compound; symmetry; system; method; highest zone-centre vibration of the computed cell [cm⁻¹]
Pd2SnPtTe4; Pm; 1 + 1 superlattice; PET-OMAD-S (machine-learned potential); 193.8